First-principles data

r2SCAN+SOC predicts that a Se_B center in AlB2-type ScB2 (substitution level 1/16) has an energy of substitution of 1.88 eV.
LDA gives a Na_Li center (site 2 of 2) in monoclinic Li2LaYTe4 (P2/m) (substitution level 1/8) (remark: doubtful: it includes the strain energy of another functional's geometry) an energy of substitution of 0.14 eV.
HSE06+D3(BJ) gives a Cl_Se center (site 2 of 2) in monoclinic Se2S (P2_1) (substitution level 1/24) (remark: doubtful: it includes the strain energy of another functional's geometry) an energy of substitution of 0.77 eV.
PET-OMAD-S (machine-learned potential) predicts that Rh substituting for Nb in AlB2-type NbB2 (P6/mmm) (1 in 8) has an energy of substitution of 3.04 eV.
PET-MAD-S 1.6 (machine-learned potential) predicts that a P_Te center (site 1 of 2) in tetragonal Sc4AsTe3 (I4/mmm) (substitution level 1/12) has an energy of substitution of -0.72 eV.
AM05 predicts that a P_Mo center in scheelite-type BaMoO4 (substitution level 1/4) (remark: doubtful: it includes the strain energy of another functional's geometry) has an energy of substitution of 1.71 eV.
optPBE-vdW gives In substituting for Sn in Y3SnC (Pm-3m) (1 in 8) an energy of substitution of 0.43 eV.
PBEsol predicts that a Ga_Zn center in trigonal CaZnO2 (P3_121) (substitution level 1/9) has an energy of substitution of 0.14 eV.
MACE-MPA-0 (machine-learned potential) predicts that a Ga_Sn center in orthorhombic Sr2SnO4 (Cmce) (substitution level 1/4) has an energy of substitution of 0.80 eV.
PBEsol predicts that a Mo_Ti center (next to 4 C and 2 N) in tetragonal HfTi3C2N2 (P4/mmm) (substitution level 1/12) has an energy of substitution of 2.07 eV.
MACE-MPA-0 (machine-learned potential) predicts that a Br_Se center in trigonal RbAg3Se2 (P-3m1) (substitution level 1/12) has an energy of substitution of 0.24 eV.
PET-OMat-S (machine-learned potential) predicts that an In_Al center (site 1 of 2) in monoclinic Ga3AlN3As (Cm) (substitution level 1/4) has an energy of substitution of 2.33 eV.
AM05 gives vanadium on the Mo site in cubic NbMoCr4 (F-43m) (substitution level 1/4) (remark: doubtful: it includes the strain energy of another functional's geometry) an energy of substitution of -0.18 eV.
r2SCAN predicts that a Pt_Ni center in orthorhombic Ir2NiCu2Al3 (Cmm2) (substitution level 1/4) has an energy of substitution of -0.35 eV.
AM05 predicts that a Ge_P center in monoclinic AgZrPO5 (C2/c) (substitution level 1/4) (remark: doubtful: it includes the strain energy of another functional's geometry) has an energy of substitution of 3.88 eV.
PBEsol gives a Ge_Al center in rhombohedral Ca4Zn2Al (R-3m) (substitution level 1/4) an energy of substitution of -0.84 eV.
HSE06 predicts that a Cr_Mn center in monoclinic NaMnO4 (P2_1/c) (substitution level 1/4) has an energy of substitution of -1.65 eV.
r2SCAN gives P substituting for Te (site 1 of 2) in In4BiTe3 (I4/mmm) (1 in 12) an energy of substitution of 0.86 eV.
HSE06 predicts that a Ta_Zr center in B1 ZrN (substitution level 1/27) has an energy of substitution of 1.90 eV.
HSE06 predicts that Al substituting for Si in HfWSi (Pnma) (1 in 8) has an energy of substitution of 1.06 eV.
HSE06 predicts that a Sc_Ti center in orthorhombic TiRhAs (Pnma) (substitution level 1/8) (remark: doubtful: it includes the strain energy of another functional's geometry) has an energy of substitution of -0.59 eV.
r2SCAN gives a Ga_Al center (next to 6 Al, 1 Pt and 7 Rh) in monoclinic Rh5PtAl6 (C2/m) (substitution level 1/18) an energy of substitution of 0.88 eV.
HSE06 gives an Ag_Pd center (site 2 of 2) in trigonal Ca2Pd (P31m) (substitution level 1/9) an energy of substitution of 1.05 eV.
HSE06+D3(BJ) gives Bi substituting for Pt in TiPtTe4 (P-3m1) (1 in 4) an energy of substitution of 2.52 eV.